trigonal Zn6S5Se (P3m1), neutral sulfur vacancy (V_S) (site 5 of 5), 36 atoms per supercell, pure elements as reference; PBE; defect formation energy: 3.6 eV
rhombohedral SnSiGe2 (R3m), neutral germanium on the silicon site (Ge_Si), 28 atoms per supercell, pure elements as reference; PBEsol (remark: doubtful: it includes the strain energy of another functional's geometry); defect formation energy: -0.2 eV
monoclinic Ga2Al2GeO8 (C2/m), neutral oxygen self-interstitial (O_i), 39 atoms per supercell, pure elements as reference; PBEsol; defect formation energy: 2.4 eV
cubic CoNi3Si8 (Pm-3m), neutral nickel vacancy (V_Ni), 24 atoms per supercell, pure elements as reference; LDA; defect formation energy: 2.6 eV
orthorhombic Ga3PAsSb (Imm2), neutral phosphorus on the antimony site (P_Sb), 30 atoms per supercell, pure elements as reference; LDA (remark: doubtful: it includes the strain energy of another functional's geometry); defect formation energy: -0.6 eV
ferroelectric LiTaO3, neutral lithium on the tantalum site (Li_Ta), 40 atoms per supercell, pure elements as reference; SevenNet-0+D3(BJ) (machine-learned potential); defect formation energy: 12.2 eV
rhombohedral Zr3Ge3N8 (R3), neutral nitrogen vacancy (V_N) (next to 1 Ge and 2 Zr), 28 atoms per supercell, pure elements as reference; revTPSS (remark: doubtful: it includes the strain energy of another functional's geometry); defect formation energy: 2.3 eV
triclinic CuSnF6 (P-1), neutral copper vacancy (V_Cu), 32 atoms per supercell, pure elements as reference; r2SCAN (remark: doubtful: it includes the strain energy of another functional's geometry); defect formation energy: 5.4 eV
WMoN2 (P3m1), neutral Mo vacancy (site 1 of 2), under -2% of biaxial strain in the (0001) plane, 32-atom cell, from the pure elements; PBE; defect formation energy: 0.2 eV
rock-salt BaS, neutral barium self-interstitial (Ba_i), Ba-rich limit, 32-atom supercell; PET-OMat-S (machine-learned potential); defect formation energy: 3.2 eV
AgAl3 (C2/m), neutral Al vacancy (next to 4 Ag and 8 Al), 36-atom cell, Ag-rich; PBE+D3(BJ) (remark: doubtful: it includes the strain energy of another functional's geometry); defect formation energy: 0.8 eV
tetragonal InAlN2 (I-42d), neutral aluminum on the indium site (Al_In), 32 atoms per supercell, pure elements as reference; PET-OMat-S (machine-learned potential); defect formation energy: -2.4 eV